wurtzite ZnO(10-10) surface, hydroxylated to 3.0 terminal OH nm⁻² and 3.0 bridging OH nm⁻², with 3.0 H2O nm⁻², reaction O-H* + BCl3 → O-BCl2* + HCl (first ligand exchange), surface cell area 1.34 nm²
functional: r²SCAN+rVV10
remark: other bonds change too; the saddle covers only part of the step
transition-state interatomic distance of the H–Cl bond made in the reaction: 2.56 Å
transition-state interatomic distance of the B–O bond made in the reaction: 1.36 Å
TS bond length of the O–H bond that is cleaved: 0.97 Å
TS bond length of the B–Cl bond that is cleaved: 2.33 Å
lower bound on the size of the imaginary frequency along the reaction coordinate at the TS: 157 1/cm

(-111) surface of monoclinic HfO2, hydroxylated with 2.3 terminal and 2.3 bridging OH per nm², reaction O-TiCl3* + H2O → O-TiCl2(OH)* + HCl (co-reactant's ligand exchange; following O-H* + TiCl4 → O-TiCl3* + HCl; the grafted Ti is bonded to two O of the surface), 1.31 nm² surface cell
functional: r²SCAN+rVV10
remark: the saddle covers only part of the step
TS bond length of the new H-Cl bond: 1.85 Å
TS bond length of the new Ti-O bond: 2.08 Å
TS bond length of the scissile O-H bond: 1.03 Å
TS bond length of the scissile Ti-Cl bond: 3.22 Å

H-passivated Si(100)-(2×1), each dimer atom bonded to one H, reaction Si-H* + VOCl3 → Si-VOCl2* + HCl (ligand exchange on a hydrogen-ended surface), surface cell area 1.18 nm²
functional: r²SCAN+rVV10
transition-state interatomic distance of the H–Cl bond made in the reaction: 1.41 Å
transition-state interatomic distance of the V–Si bond made in the reaction: 2.71 Å
TS bond length of the Si–H bond that is cleaved: 2.01 Å
TS bond length of the V–Cl bond that is cleaved: 2.49 Å
lower bound on the size of the imaginary frequency along the reaction coordinate at the TS: 486 1/cm

hydroxylated rutile-phase SnO2(110) bearing 4.7 terminal and 4.7 bridging OH groups per nm², reaction O-SnCl3* + H2O → O-SnCl2(OH)* + HCl (co-reactant's ligand exchange; following O-H* + SnCl4 → O-SnCl3* + HCl; the grafted Sn is bonded to one O and one OH of the surface), surface cell area 1.29 nm²
functional: r²SCAN+rVV10
remark: sensitive to the slab's thickness
transition-state interatomic distance of the H–Cl bond made in the reaction: 1.43 Å
transition-state interatomic distance of the Sn–O bond made in the reaction: 2.05 Å
TS bond length of the O–H bond that is cleaved: 1.37 Å
TS bond length of the Sn–Cl bond that is cleaved: 3.35 Å
lower bound on the size of the imaginary frequency along the reaction coordinate at the TS: 115 1/cm